Calculated properties

Q: What does LAK on r2SCAN geometries give for an O atom (neighbours Ga at 1.85 Å (which has 4 O), Zn at 1.90 Å (5 O), Zn at 1.92 Å (3 O); 2.61 Å from the defect) at an O vacancy holding two H (charge +1; as two H on metals; the missing O was bonded to 1 Ga and 2 Zn; nearest metals Zn at 1.8 Å, Ga at 2.2 Å, Zn at 2.5 Å, Zn at 3.3 Å and Ga at 3.7 Å) in low-density non-crystalline InGaZnO4 (mass density 5.53 g/cm³) (remark: a learned potential made the glass; the structure isn't a minimum in HSE06; this form is never the stable one in HSE06)?
A: The net s spin on the atom (in its PAW sphere) is 0.003 electrons and the net p spin on the atom (in its PAW sphere) is 0.126 electrons.

Task: estimate the r2SCAN on r2SCAN+rVV10 geometries result for a C atom (in C2H5S; bonded to 3 H and C) of the adsorbed product of the step EtSH → SEt* + H* (EtSH dissociates at a bond to H) on bare Co(0001) (coverage 1.19 per nm²) (remark: the product may have lower forms; the hole is probably overscreened in this small cell).
Answer: Bader charge of C (with the core hole, counting its charge) -1.11 e and adsorbate's gain of Bader electrons with the core hole (which overstates the charge transfer) 0.49

Task: estimate the optB88-vdW//r2SCAN+rVV10 result for the reaction Ru(EtCp)2 → C14H17Ru* + H* (by C-H scission; Ru(EtCp)2 = bis(ethylcyclopentadienyl)ruthenium) at a full inhibitor layer of butanoic acid (bound by nPrCOOH → C4H7O2* + ½ H2; 6.3 per nm²), less one molecule per cell, on Ru (0001), bare (1.57 nm² cell) (remark: not checked against measurements; an unconfirmed saddle; the inhibitors move aside, over an unknown barrier).
Answer: transition-state energy (relative to the separated reactants) 1.80 eV, activation barrier (from the adsorbed state) 2.50 eV and shift of the transition-state energy by the inhibitor (inhibited less uninhibited surface, each at its best site) 3.48 eV

Task: estimate the harmonic transition-state theory on r2SCAN+rVV10//rev-vdW-DF2 result for the reaction W(CH3)4* → W(CH3)3* + CH3* on Si-terminated tetragonal WSi2(112) (remark: the same calculation in rev-vdW-DF2 missed its lab check on barriers; no saddle, as the path falls straight to the products).
Answer: log10 of the forward rate constant in s⁻¹ (200 °C) 11.5, log10 of the forward rate constant in s⁻¹ (300 °C) 11.7, log10 of the forward rate constant in s⁻¹ (400 °C) 11.8 and log10 of the backward rate constant in s⁻¹ (300 °C, per site at unit coverages) 0.6

Q: What does B2GP-PLYP-D3(BJ)//ωB97X-D3(BJ) give for the gas-phase dissociative electron attachment e⁻ + SiEtF → SiEt + F⁻ (remark: not checked against measurements)?
A: The thermochemical threshold energy at 0 K is 2.89 eV.

Q: What does HSE06 on r2SCAN+rVV10 geometries give for tetragonal (P42/nmc) HfO2 with Y on 6.25% of the cation sites, Sc on 6.25% of the cation sites and compensating vacancies on 3.12% of the O sites (stress-free, one quasi-random Hf28Y2Sc2O62 cell) (remark: not checked against measurements; the tetragonal cell is distorted, and is tetragonal only on average)?
A: The highest filled level relative to the polar Pca21 phase's (aligned at the anions) is -0.11 eV and the lowest empty level relative to the polar Pca21 phase's (aligned at the anions) is 0.61 eV.

Q: What does r2SCAN+rVV10 give for a freestanding anatase (I41/amd) TiO2 (100) slab with 6 cation layers (bare) (remark: not checked against measurements; the k-mesh can miss a band edge)?
A: The ionisation energy (mean of both faces) is 7.42 eV, the electron affinity (mean of both faces) is 4.74 eV and the computed band gap (counting any surface states) is 2.68 eV.

Q: What does r2SCAN + transition-state theory with a kT/h prefactor give for threefold-coordinated Si atom bonded to two Si and one O, close to the HfO2/Si(001) interface (0.6 Å into the Si from interface 2, the lower (001) face of Si against HfO2, total charge 0, reaction: Si-H → H in one of that atom's back bonds) (remark: one path at one site in one model; the same calculation in HSE06 missed its lab check)?
A: The log10 of the zero-point-corrected forward rate per second (at 125 °C) is -11.8 and the log10 of the zero-point-corrected forward rate per second (at 400 °C) is -1.4.